First-principles data

With r2SCAN shifted to the HSE06 gap, we obtain for Rb2KTmF6 (C2/m) a n(0) of 1.42, a high-frequency relative permittivity of 2.01, an index of refraction n for 589 nm light of 1.42, a Δn (long-wavelength limit) of 0.003, an optical birefringence at 589 nm of 0.003 and an Abbe's number of 100.

With r2SCAN+rVV10, we obtain for Cs2LiPS4 (Fddd) an electron DOS mass m_de of 0.94 m₀, an effective density of states in the conduction band at 300 K of 2.3e+19 cm^-3, an energy separation to the next conduction band of 0.21 eV, an effective mass of a hole (m*_h) of 2.6 m₀, a m_h* (DOS) of 3.4 m₀ and a valence-band effective DOS at 300 K of 1.6e+20 cm^-3.

Calculations on BaAu2Zn2 (I4/mmm) with r2SCAN yield a number of electrons in occupied 5p states per Ba atom of 6.0, a centroid of the occupied Ba 5p PDOS (E_F = 0) of -13.75 eV, a number of electrons in occupied 5d states per Au atom of 9.8, a centroid of the occupied Au 5d PDOS (E_F = 0) of -4.75 eV, a number of electrons in occupied 3d states per Zn atom of 10 and a centroid of the occupied Zn 3d PDOS (E_F = 0) of -7.49 eV.

With r2SCAN, we obtain for KAc(NH2)4 (C2/c) a formation energy per atom of -0.57 eV per atom.

With r2SCAN, we obtain for K2ZnH4 (Pnma) a C44 of 13.1 GPa, a C55 of 13.9 GPa and a C66 of 14.0 GPa.

With r2SCAN+U shifted to the HSE06 gap, we obtain for Sr2CrF8 (C2/m) a photon energy at which the direct absorption coefficient reaches 1 μm⁻¹ of 3.46 eV, a theoretical blueshift of the absorption onset from the bandgap of 0.45 eV, a photon energy at which the direct absorption coefficient reaches 10 μm⁻¹ of 4.83 eV, an α at 589 nm (direct transitions only) of 0.00 per μm and a limiting efficiency of a 0.5-micrometre-thick solar cell based on the direct absorption spectrum of 1.0 %.

With r2SCAN, we obtain for K3NaOs2O9 (P6_3/mmc) a formation energy per atom of -1.54 eV per atom.

With r2SCAN+rVV10, we obtain for Y5Al2Bi2 (Cmce) a Drude plasma frequency of 1.25 eV, an rms Fermi velocity ⟨v_F²⟩^(1/2) of 2.35 ×10⁵ m/s, a figure of merit ρ_0λ of 81.5 ×10⁻¹⁶ Ω m², a minimum plasma energy ħω_p of 0.83 eV, a maximum Drude plasma frequency of 1.54 eV and a product of resistivity and electron mean free path along the most favourable axis of 54.2 ×10⁻¹⁶ Ω m².

With r2SCAN, we obtain for LaPdGe2 (Cmcm) an atomic volume of 21.2 Å^3/atom.

With r2SCAN+rVV10, we obtain for BaLaGaS4 (P2_1/m) an energy spacing of the two uppermost valence bands of 0.30 eV.

With r2SCAN, we obtain for La2CuAl3 (P6_3/mmc) a Drude plasma frequency of 3.18 eV, an rms Fermi velocity ⟨v_F²⟩^(1/2) of 4.11 ×10⁵ m/s, a figure of merit ρ_0λ of 21.7 ×10⁻¹⁶ Ω m², a minimum plasma energy ħω_p of 2.84 eV, a maximum Drude plasma frequency of 3.76 eV and a product of resistivity and electron mean free path along the most favourable axis of 15.6 ×10⁻¹⁶ Ω m².

With r2SCAN, we obtain for Cu2HfIn (P6_3/mmc) an interband ε_2 averaged over 800–2500 nm of 19.

Experimentally, NaClO4 (Cmcm) has a formation enthalpy of -378 kJ/mol, or -0.653 eV/atom. Calculations on NaClO4 (Pnma) with r2SCAN yield a formation energy per atom of -0.64 eV per atom.

With r2SCAN, we obtain for the 193Ir Mössbauer effect in Ca2ZrIr4Ge3 (P-4m2) a mean isomer shift δ with respect to metallic iridium of 0.44 mm/s.

Calculations on SrMgAu2Al (I-4m2) with r2SCAN yield a C11 of 82.2 GPa, a C12 of 58.0 GPa, a C13 of 57.9 GPa, a C33 of 95.6 GPa, a C44 of 29.6 GPa and a C66 of 22.1 GPa.

Calculations on WCrRh6 (P-6m2) with r2SCAN+SOC yield a magnetocrystalline anisotropy energy per unit volume of 0.32 MJ/m³ and an E_MCA of 0.22 meV per magnetic atom.

Calculations on Zr2NiSi2 (C2/m) with r2SCAN yield a C46 of 12.4 GPa.

With r2SCAN, we obtain for Co6Si2B (P-62m) a Co 3d PDOS at E_F (states/eV/Co atom) of 0.65, a Si 3p PDOS at E_F (states/eV/Si atom) of 0.091 and a B 2p PDOS at E_F (states/eV/B atom) of 0.12.

Calculations on Zr3RhIr2Zn3 (P-62m) with r2SCAN (remark: metallic, and in good metals electrons carry most of the heat) yield a K/G of 3.31, a longitudinal sound velocity of 4.63 km/s, a S-wave velocity V_S of 2.15 km/s, a mean acoustic wave velocity of 2.42 km/s, a characteristic Debye temperature Θ of 282 K and a minimum phonon thermal conductivity of 0.76 W/(m·K).

With r2SCAN, we obtain for Gd2Zn(SO4)2(TeO3)2 (P-1) a mean atomic spin moment of gadolinium including its induced spin density of 7 μB.

Calculations on CaMg3O4 (Cmmm) with r2SCAN yield an electron DOS mass m_de of 0.37 m₀, an effective density of states in the conduction band at 300 K of 5.6e+18 cm^-3, an energy separation to the next conduction band of 1.08 eV, an effective mass of a hole (m*_h) of 1.7 m₀, a m_h* (DOS) of 2.1 m₀ and a valence-band effective DOS at 300 K of 7.5e+19 cm^-3.

Calculations on VCoB2 (Pnma) with r2SCAN yield a spectral width of the hyperbolic regime of 0.00 eV and an interband ε_2 averaged over 800–2500 nm of 56.

Calculations on Sn3Se (Pmm2) with r2SCAN+rVV10 yield a real permittivity ε′ at 633 nm of -3.7 and an imaginary part of the relative permittivity at 633 nm of 28.

Calculations on Y2Zn3In (Fmmm) with r2SCAN yield a formation energy per atom of -0.49 eV per atom.

Calculations on (PCl4)(Cl3) (P-42_1m) with r2SCAN+SOC yield a r2SCAN+SOC band gap of 2.87 eV.

With r2SCAN, we obtain for Pr5Sn4 (Pnma) (remark: 4f levels left out) a bandgap calculated with spin–orbit coupling (SOC) of 0.00 eV.

With r2SCAN, we obtain for Sc2MgRh5Si2 (P4/mbm) an EFG V_zz (Sc) of -2.11 ×10²¹ V/m², a quadrupole asymmetry parameter for scandium of 0.34, a Sc quadrupolar coupling constant C_Q (absolute value) of 11.2 MHz, a highest Sc NQR frequency of 2.38 MHz, an EFG V_zz (Mg) of 0.02 ×10²¹ V/m² and an EFG V_zz (Si) of -1.64 ×10²¹ V/m².

With r2SCAN, we obtain for YbCu2 (Imma) a C44 of 32.1 GPa, a C55 of 44.6 GPa and a C66 of 27.9 GPa.

With r2SCAN, we obtain for Ni3Al2 (P63/mmc) a volume-normalised absorption cross-section of a small spherical particle in water over 400–700 nm of 20 μm²/μm³ and a volume-normalised absorption cross-section of a small spherical particle in water over 700–1350 nm of 3.9 μm²/μm³.

With r2SCAN, we obtain for Rb3YSb2O6 (P-3m1) an atomic volume of 20.2 Å^3/atom.

Calculations on SrInSn4 (F-43m) with r2SCAN yield a Drude plasma frequency of 4.22 eV, an rms Fermi velocity ⟨v_F²⟩^(1/2) of 6.35 ×10⁵ m/s and a figure of merit ρ_0λ of 20.1 ×10⁻¹⁶ Ω m².

Calculations on Ti4Co3 (R-3) with r2SCAN yield a formation energy per atom of -0.29 eV per atom.